First-principles data

According to r²SCAN-D4//ωB97X-D3(BJ), the encounter complex for gas-phase conversion of HfCl4 and SiH(CH3)3 into HfHCl3 and SiCl(CH3)3 by ligand exchange (spin singlet) (remark: not checked against measurements) has an enthalpy at 298 K relative to the separated reactants of -29.3 kJ/mol.

At the HSE level, interstitial hydrogen close to the interface between SiO2 and GaN(1-100) (5.7 Å into the GaN from interface 1, bonded to 1 Ga + 1 N at charge +1, bonded to 3 Ga at charge -1) (remark: one site in one model) shows a net spin moment (charge state -1) of 0.00 μB, a length of the H atom's shortest bond, to Ga (charge state -1) of 1.773 Å and an intrinsic atomic orbital (IAO) charge of the H atom (charge state -1) of -0.24 e.

According to GGA-PBEsol, a random distribution of S on the C sublattice of TaC (Fm-3m) (24% of C sites, equivalent to 12.0 per 100 total lattice sites) has a density of states at the Fermi level of 0.36 states/(eV atom).

According to r²SCAN+rVV10, pyrrole adsorbed on α-cristobalite SiO2(101) with 2.4 OSiMe3 and 2.4 OH per nm² (coverage 0.61 per nm², intact) (remark: one of several forms of this termination) has a deformation energy of the surface of 0.04 eV, a deformation energy of the adsorbate of 0.01 eV, an interaction energy of the deformed adsorbate and surface of -0.68 eV and a nonlocal dispersion term of the adsorption energy of -0.30 eV.

At the r²SCAN + Boltzmann transport with a constant mean free path level, Nb3Si2 (P4/mbm) (cell and coordinates from the r²SCAN meta-GGA) (remark: not checked against measurements) shows a transverse orbital magnetoresistance Δρ/ρ (averaged over three axes, with field times mean free path at 100 T nm) of 2.1 %, a transverse orbital magnetoresistance Δρ/ρ (averaged over three axes, with field times mean free path at 1000 T nm) of 38 %, a longitudinal orbital magnetoresistance Δρ/ρ (averaged over three axes, with field times mean free path at 100 T nm) of 0.91 % and a longitudinal orbital magnetoresistance Δρ/ρ (averaged over three axes, with field times mean free path at 1000 T nm) of 13 %.

At the r²SCAN+rVV10 level, wurtzite-type GaN with boron substituted on 8.33% of the cation sites (zero external stress, random alloy modelled by one Ga44B4N48 SQS) (remark: not checked against measurements) shows a longitudinal sound speed along c at open circuit of 8.32 km/s.

According to r²SCAN, the recoil ejection of N from the surface of pristine AlN(10-10) (kick 25° from the outward normal at a random open azimuth to the N atom, which has 3 N-Al bonds to the surface and is outermost, 0.93 nm² cell at 0 K) (remark: not checked against measurements) has a frozen-atom removal energy (to take neutral N far away with every atom frozen) of 8.98 eV.

According to RPBE, P substituting for Sc at the coincidence interface of Al3Sc(111) with Ti-terminated TiN(111) (one solute atom per 0.87 nm², matched at 1:4 surface cells, rotated by 0°, TiN strained by -3.4% and -3.4%) (remark: not checked against measurements; an idealized interface, with no sites tried inside the TiN) has a segregation energy from a substitutional site in bulk Al3Sc (negative if bound) (most stable site) of -1.79 eV.

According to ωB97M-V/SMD//B3LYP-D4, the aqueous cleavage of the Si-N bond of Si(OH)3-N(SiH3)2 (a cluster model of silicon nitride) by F⁻ with NH4⁺ (3 further explicit waters, etchant at 1 mol/L, its parts already together, associative path) (remark: this method missed its lab check) has a Gibbs energy of the reactant complex relative to the separated reactants (25 °C) of 15.2 kJ/mol, a Gibbs energy of the first transition state relative to the separated reactants (Si-F forms, 25 °C) of 34.4 kJ/mol, a Gibbs energy of the first intermediate relative to the separated reactants (adduct, 25 °C) of 20.0 kJ/mol, a Gibbs energy of the second transition state relative to the separated reactants (H transfer, 25 °C) of 56.8 kJ/mol, a Gibbs energy of the second intermediate relative to the separated reactants (adduct, 25 °C) of 38.1 kJ/mol and a Gibbs energy of the third transition state relative to the separated reactants (Si-N breaks and H transfer, 25 °C) of 41.0 kJ/mol.

At the ωB97X-D3(BJ) level, gaseous AsO2Cl⁺ (doublet, cation of: chlorodioxoarsenic) shows a shortest As-O distance (center to ligand) of 1.575 Å, a longest As-O distance (center to ligand) of 1.721 Å, a As-Cl distance of 2.028 Å, a smallest Cl-As-O angle of 105 degrees, a largest Cl-As-O angle of 131 degrees and a O-As-O angle of 124 degrees.

According to PBE0-D3(BJ)//ωB97X-D3(BJ), the gas-phase dissociative ionization e⁻ + c-C4H7F → C4H6F⁺ (SMILES F[C]1CCC1) + H + 2 e⁻ (parent molecule: fluorocyclobutane) has a thermochemical threshold energy at 0 K of 11.13 eV.

According to PBEsol ΔSCF on r²SCAN+rVV10 geometries, a C atom (in C8H24N4Ta; bonded to 3 H and N; one of 8 alike) of the adsorbed product of the step N-H* + Ta(NMe2)5 → N-Ta(NMe2)4* + HNMe2 on NH2- and NH-covered beta-phase Si3N4(0001) (6.0 and 6.0 per nm², respectively) (adsorbed at a surface density of 0.67 × 10¹⁴ per cm²) (remark: its lab check passed, but had no case like this; the product may have lower forms) has a core-level C 1s binding energy (from the vacuum level of the adsorbate-free surface, calibrated to one measured line) of 289.40 eV.

At the scalar-relativistic CCSD(T) level, an isolated pair of neutral H and Hg atoms (lowest electronic state found, relative to the separate atoms) (remark: not checked against measurements) shows an interaction energy (0.7 Å apart) of 45.06 eV, an interaction energy (0.8 Å apart) of 26.73 eV, an interaction energy (0.9 Å apart) of 15.96 eV, an interaction energy (1 Å apart) of 9.413 eV, an interaction energy (1.1 Å apart) of 5.370 eV and an interaction energy (1.2 Å apart) of 2.870 eV.

According to HSE06 on r²SCAN geometries, an O atom (bonded to 1 In, 1 Ga and 1 Zn; to 1 In, 1 Ga and 2 Zn without the defect; 3.25 Å from the defect) at interstitial H (charge -1; as a hydroxyl; nearest metals Ga at 2.4 Å, In at 2.6 Å, Zn at 2.9 Å, Ga at 3.1 Å and Ga at 3.3 Å) in amorphous 1:1:2 indium-gallium-zinc oxide (remark: such values missed their lab check; a learned potential made the glass; metals trap two of the electrons, and in HSE06 such forms are almost never as stable as charge +1; includes a lasting rearrangement of the glass; the sign means little, as η is near 1) has a quadrupole coupling C_Q of ¹⁷O of 4.50 MHz.

According to harmonic transition-state theory on r²SCAN+rVV10//rev-vdW-DF2, N(CH3)2* → CH3NCH2* + H* on Hf/N-terminated HfN(100) (remark: the same calculation in rev-vdW-DF2 missed its lab check on barriers; the program warned about an electronic state; the barrier may be too low, as DFT didn't follow the whole path) has a log10 of the forward rate constant in s⁻¹ (200 °C) of 3.7, a log10 of the forward rate constant in s⁻¹ (300 °C) of 5.1, a log10 of the forward rate constant in s⁻¹ (400 °C) of 6.1 and a log10 of the backward rate constant in s⁻¹ (300 °C, per site at unit coverages) of 3.7.

At the rev-vdW-DF2 level, CCO_ads on ruthenium (0001) shows a net Bader charge on the adsorbate of -0.51 e, a work function change on adsorption (one adsorbate per 1.02 nm²) of 0.08 eV and a highest harmonic wavenumber of the adsorbate of 2081 cm-1.

According to LAK on r²SCAN geometries, an O atom (bonded to 2 In, 1 Ga and 1 Zn at 1.97 to 2.18 Å) in amorphous 2:1:2 indium-gallium-zinc oxide (defect-free, melt-quenched sample 3) (remark: such values missed their lab check; a learned potential made the glass; the sign means little, as η is near 1) has a quadrupole coupling C_Q of ¹⁷O of 1.98 MHz.

According to r²SCAN on r²SCAN+rVV10 geometries, reacted SiI4 (split into I3Si (on Al and O) and I (on Al)) on pristine α-Al2O3(0001) (adsorbed at a surface density of 0.73 × 10¹⁴ per cm²) (remark: other products may be lower) has a shift of the vacuum level by the adsorbate (relative to the adsorbate-free surface) of 0.18 eV.

At the r²SCAN level, a Ga atom (bonded to 5 O; 3.56 Å from the defect) at an O vacancy holding one H (charge -1; as H on metal; the missing O was bonded to 2 Ga and 1 Zn; nearest metals Ga at 1.2 Å, Ga at 1.8 Å, Zn at 2.5 Å, Ga at 3.3 Å and Ga at 3.3 Å) in amorphous Ga-Zn oxide (Ga:Zn = 5:1) (remark: not checked against measurements; a learned potential made the glass; metals trap two of the electrons, and in HSE06 such forms are almost never as stable as charge +1; without the cell's charged background, about 0.2 eV higher per unit of positive charge; with the core hole its sign may differ) shows an initial-state Ga 1s binding-energy shift (relative to its element's mean in the defect-free film) of -0.13 eV and an initial-state Ga 1s binding-energy shift (relative to the same atom without the defect) of -0.14 eV.

At the r²SCAN+rVV10 level, the reaction H2O(g) + H* → OH* + H2(g) (exchange with a surface group; the molecule's H atom bonds to the surface group's H atom, and the rest of the molecule stays on the surface) at a surface Ga atom on hydrogen-terminated GaN(0001) surface (three-quarters of the surface atoms H-terminated, A = 1.05 nm² per cell) (remark: the saddle covers only part of the step) shows a Bader charge of the reacting Ga atom at the transition state of 1.67 e and a Bader charge of the reacting O atom at the transition state of -1.25 e.

According to HSE, Se incorporated on the O sublattice in InGaZnO4 (P2/m) (Ga and Zn ordered in rows, charge +3, spin 1/2, on the O site with 1 Ga and 3 In at a mean 2.15 Å, about C1 symmetry, nucleus: In with 6 O at 2.15 to 2.27 Å, 3.2 Å from the atom with the most spin) (remark: this charge is never the stable one) has a quadrupole coupling eQVzz/h of ¹¹⁵In of 196 MHz, a field-gradient asymmetry η of 0.37, a net spin on the atom (in its Voronoi cell) of -0.003 electrons, a net s spin on the atom (in its PAW sphere) of -0.002 electrons and a net p spin on the atom (in its PAW sphere) of -0.002 electrons.

At the LC-ωPBE-D3(BJ)/SMD//B3LYP-D4 level, OH⁻-mediated In–Sb bond scission in the InSb model cluster InCl2(H2O)-SbH2 in water (3 more waters included explicitly, 1 mol dm⁻³ etchant, proceeds by hydrolysis) (remark: this method missed its lab check; includes the metal's uptake of water; the metal may hold too few waters) shows a Gibbs energy of the reactant complex relative to the separated reactants (25 °C) of -35.8 kJ/mol, a Gibbs energy of the intermediate relative to the separated reactants (with the bond broken and no new group other than water on the metal, 25 °C) of 65.9 kJ/mol, a Gibbs energy of the second transition state relative to the separated reactants (H transfer, 25 °C) of 84.8 kJ/mol and a Gibbs energy of the product complex relative to the separated reactants (25 °C) of 12.2 kJ/mol.

At the B2GP-PLYP-D3(BJ)//ωB97X-D3(BJ) level, the gas-phase dissociative electron attachment e⁻ + AgCl(PMe3) → Ag(PMe3)⁻ (as loosely held pieces) + Cl (remark: not checked against measurements) shows a thermochemical threshold energy at 0 K of 3.66 eV.

According to r²SCAN, vacancy-trapped carbon in Mo (Im-3m) (carbon uptake from CH4 with H2 evolution, at a site bordered by 5 Mo, counting the cost of creating the vacancy) (remark: not checked against measurements) has a solution energy (without zero-point energy) of 4.20 eV and a solution energy (with zero-point energy) of 3.64 eV.